Formula & Space group & System & Theory & Remark & Result \\
\hline
CN* → C* + N* on Rh(211) & - & - & harmonic transition-state theory on optB88-vdW//rev-vdW-DF2 & the same calculation in rev-vdW-DF2 missed its lab check on barriers & log10(k_f/s⁻¹) at 200 °C -4.0; log10(k_f/s⁻¹) at 300 °C -1.1; log10(k_f/s⁻¹) at 400 °C 1.0; log10 of the site-normalized backward rate constant in s⁻¹ at unit coverages, 300 °C -0.7 \\
amorphous multicomponent oxide with In, Ga and Zn cations in a mole ratio of 3:1:1 & - & O atom (bonded to 4 In; 2.75 Å from the defect) at an O vacancy holding one H (charge +1; as H on metal; the missing O was bonded to 1 In and 3 Zn; nearest metals Zn at 2.0 Å, Zn at 2.1 Å, Zn at 2.4 Å, In at 2.5 Å and In at 3.0 Å) & r2SCAN meta-GGA & not checked against measurements; a learned potential made the glass; without the cell's charged background, about 0.2 eV higher per unit of positive charge; with the core hole its sign may differ & initial-state oxygen 1s core-electron binding energy minus its mean value in the film without defects -0.12 eV; initial-state O 1s core-level shift (CLS) from the same atom's binding energy in the pristine structure -0.13 eV \\
SiO2 glass & - & one NH3 molecule, transition-state structure in the ring of 12 Si and 12 O forming one cell's limiting constriction, whose centre lies 2.2 Å from the nearest atom of the undistorted network, shortest contact 2.10 Å from guest H to host O & r2SCAN+rVV10 & a learned potential made the glass; a lower path may be missing & guest harm. vib. freq. (7th highest, glass fixed) 460 1/cm; guest harm. vib. freq. (8th highest, glass fixed) 330 1/cm; guest harm. vib. freq. (9th highest, glass fixed) 280 1/cm; guest harm. vib. freq. (10th highest, glass fixed) 240 1/cm; guest harm. vib. freq. (11th highest, glass fixed) 170 1/cm \\
TiN & Fm-3m & step along [011] on the (100) surface, unreconstructed, one layer high, from the vicinal (5 -1 1) surface with terraces 7.4 Å wide, second lowest-energy edge termination in PBEsol at midway chemical potentials, whose least coordinated atom is Ti with 3 neighbours, with 0.5 fewer N atoms per period than the crystal and its terraces would have, for the Ti atom with 3 neighbours within 2.53 Å & DFT (PBEsol) & - & atomic shift from the bulk-truncated position perpendicular to the vicinal plane (positive toward the vacuum) -0.18 Å; average change from bulk in the lengths of bonds to neighboring atoms -6.3 %; occupied d-band center relative to the Fermi level -2.85 eV \\
amorphous multicomponent oxide with In, Ga and Zn cations in a mole ratio of 2:1:2 & - & Zn atom (bonded to 4 O at 1.94 to 2.08 Å), melt-quench model no. 4, without defects & HSE06 on r2SCAN geometries & such values missed their lab check; a learned potential made the glass & ⁶⁷Zn quadrupolar coupling constant C_Q -26.3 MHz \\
amorphous In-Zn oxide (In:Zn = 2:1) & - & O atom (bonded to 3 In and 1 Zn; 3.20 Å from the defect) at an O vacancy holding two H (charge 0; as two H on metals; the missing O was bonded to 4 In; nearest metals In at 2.1 Å, In at 2.2 Å, In at 2.7 Å, In at 3.0 Å and In at 3.5 Å) & LAK on r2SCAN geometries & such values missed their lab check; a learned potential made the glass; the structure isn't a minimum in HSE06 & electric quadrupole coupling constant C_Q of the O-17 nucleus -1.33 MHz \\
amorphous HfO2 with 6.7 OH per nm² & - & tetrakis(ethylmethylamido)hafnium adsorbed on a full inhibitor layer of acetylacetone (enol) (bound by Hacac + OH* → C5H7O2* + H2O; 3.3 per nm²), less one molecule per cell,, 1.19 nm² cell & transition-state theory on r2SCAN+rVV10 & not checked against measurements; crowded by its periodic images; one patch of a glass that a learned potential made; with estimated vibrations & Arrhenius activation energy for molecular desorption (250 °C) 0.86 eV; log10 A (s⁻¹), molecular desorption, 250 °C 20.4; log10(k_des/s⁻¹) for molecular desorption at 150 °C 10.2; log10(k_des/s⁻¹) for molecular desorption at 250 °C 12.2 \\
Si-terminated IrSi(011) slab (axes b < a < c) carrying adsorbed C2H4 & - & - & RPBE//rev-vdW-DF2 & the same calculation in rev-vdW-DF2 missed its lab check on binding energies & adsorption free energy in the harmonic approximation at 200 °C and 10 Pa 0.80 eV; adsorption free energy in the harmonic approximation at 300 °C and 10 Pa 1.06 eV; adsorption free energy in the harmonic approximation at 400 °C and 10 Pa 1.31 eV \\
Pca2_1 Hf0.5Zr0.5O2 (011) slab in vacuum (8 cation layers) & - & polar axis c, Hf and Zr in alternate planes, with 1 × (O replaced by NH) on each face per 37 Å² cell, faces named by its polarization as cut & LDA on r2SCAN+rVV10 geometries & not checked against measurements; the film left that phase as it relaxed, and what it became depends on the search; rough, as the bare film leaves this phase & energy of reaction of the bare film with NH3 to release H2O, per O replaced by NH (exothermic if negative) 1.105 eV \\
CoCp(CO)2 adsorbed on bare α-Al2O3(0001) & - & molecularly adsorbed at 0.73 per nm² & RPBE-D3//r2SCAN+rVV10 & not checked against measurements & ΔE_ads (negative means binding) -1.31 eV \\
hydroxylated MgO(111), with 13.1 bridging OH per nm² & - & C atom (in C2F3O2; bonded to 2 O and C) of the adsorbed product of the step OH* + CF3COOH → O2CCF3* + H2O, coverage 1.09 per nm² & r2SCAN ΔSCF on r2SCAN+rVV10 geometries & not checked against measurements; the product may have lower forms; less sure, as electrons probably drifted into a level that the hole pulls down & C 1s BE shift (reference: C attached to C and 2 O in CF3COOH vapor) -4.48 eV; ΔBE_final-state(C 1s) vs. C bonded to 2 O and C in CF3COOH(g) -2.13 eV \\
AlCl2 on the Al/Ir-terminated (110) surface of IrAl & - & - & RPBE//rev-vdW-DF2 & the same calculation in rev-vdW-DF2 missed its lab check & E_f [reference phases: Al(s), HCl(g), H2(g)] -3.40 eV \\
amorphous WO3 with 4.1 OH per nm² (a model of tungsten's native oxide) & - & reaction Mo(NtBu)2(NMe2)2 → Mo(NtBu)2(NMe2)* + NMe2* (Mo(NtBu)2(NMe2)2 = bis(tert-butylimido)bis(dimethylamido)molybdenum), 1.46 nm² cell, gas at 10 Pa & transition-state theory on rev-vdW-DF2//r2SCAN+rVV10 & this method missed its lab check on sticking probabilities; a lower path may exist; one patch of a glass that a learned potential made; the product can fall back, so it assumes a further step that takes 1 s; with estimated vibrations & common logarithm of the net per-site reaction rate in s⁻¹ at 150 °C, competition from other reactions ignored -5.0; common logarithm of the net per-site reaction rate in s⁻¹ at 250 °C, competition from other reactions ignored -7.5; common logarithm of the net per-site reaction rate in s⁻¹ at 350 °C, competition from other reactions ignored -9.2; common logarithm of the net per-site reaction rate in s⁻¹ at 450 °C, competition from other reactions ignored -10.3 \\
Al3Y & P63/mmc & Al-Y divacancy & RPBE & not checked against measurements & binding energy for Al vacancy and Y vacancy (energy released on pairing) 0.08 eV \\
AlN(0001) with 3/4 ML NH2 and 1/4 ML NH3 on the top-layer Al atoms & - & (2,4-dimethylpentadienyl)(ethylcyclopentadienyl)ruthenium adsorbed, 1.00 nm² of surface per supercell & r2SCAN+rVV10 & not checked against measurements; crowded by its periodic images; the polar slab has an unscreened field & adsorption energy for molecular (undissociated) adsorption, negative if favourable -0.80 eV \\
gas-phase reaction SnH3Cl → SnH2 + HCl & - & - & ωB97M(2)//PBE0-D3(BJ) & not checked against measurements & ΔH^‡(298 K), single step 210.5 kJ mol⁻¹ \\